Computed values

orthorhombic CoNiB (Aem2), -1.5% biaxial strain in the (100) plane by PBEsol → density of states within about 0.4 eV of the Fermi level 0.960 states/eV per atom, spin polarisation near the Fermi level -25.64 %, largest spin moment on one atom 0.563 μB, energy relative to the unstrained cell 5.853 meV/atom, mean in-plane stress, positive in tension -7.778 GPa
trigonal Rh3NiGa2 (P-3m1), -3% uniaxial strain along [1-100], other dimensions held by r2SCAN → calculated band gap 0.00 eV
monoclinic RuGe (C2/m) by PBEsol → density 9.587 g/cm³, mean distance to the nearest neighbour 2.502 Å, lattice constant a 11.64 Å, lattice constant b 3.843 Å, lattice constant c 5.541 Å, β of the conventional cell 103.9 °
Cu6Ga (R-3m) by MACE-MPA-0 (machine-learned potential) → lowest optical phonon at the zone centre (negative if imaginary) 87.01 cm⁻¹
hexagonal CsNiF3 (P63/mmc), spins alternating (0001) planes by HSE06 (remark: doubtful: it includes the strain energy of another functional's geometry) → energy relative to the ferromagnetic start 5.44 meV per Ni atom
orthorhombic PtIrNi2Al4 (Pmm2) by BLYP → formation energy -0.81 eV per atom
BaSrCo4P8 (P4/mmm), +1% biaxial strain in the (001) plane by optB86b-vdW (remark: doubtful) → energy relative to the unstrained cell 2.063 meV/atom
rhombohedral Sc3S2 (R-3m), -4.5% biaxial strain in the (10-10) plane by r2SCAN → energy relative to the unstrained cell 48.58 meV/atom, mean in-plane stress, positive in tension -8.729 GPa